Simulation summary

Within DD-PBE0 on HSE06 geometries, an antimony substitutional on nitrogen in wurtzite aluminium nitride (charge +2, spin 1, about Cs symmetry, nucleus: N with 4 Al at 1.87 to 1.90 Å, 3.04 Å from the atom with the most spin) is found to have an a_iso(¹⁴N) of 4.65 MHz, a ¹⁴N dipolar HFCC A_dip (A∥ = A_iso + 2A_dip) of 1.77 MHz, a ¹⁴N nuclear quadrupole coupling constant of 0.44 MHz and a spin density integrated over the atom's Voronoi cell of 0.067 electrons.